compound & space group & system & method & remark & result \\
\hline
Al$_{2}$SrTe$_{4}$ & P4/nbm & - & r2SCAN+rVV10 & - & bulk modulus 29 GPa \\
Be$_{2}$F$_{8}$K$_{2}$Pb (11$\bar{2}$0) surface & R$\bar{3}$m & against: GaAs & HSE06, as a correction to r2SCAN+rVV10 & the crystal distorts in a learned potential & HSE06 ionization potential 9.09 eV; electron affinity χ calculated with HSE06 1.98 eV \\
La$_{3}$Sn (221) surface & Pm$\bar{3}$m & - & r2SCAN+rVV10 & - & surface energy γ 0.98 J/m² \\
Li3Sc(BO3)2 & P21/c & element: Li & SCAN & in a cell of 24 atoms, may include the filling of a band & E$_{bind}$ (least tightly bound Li atom) 4.97 eV; Li extraction potential at the weakest-binding occupied site 4.97 V \\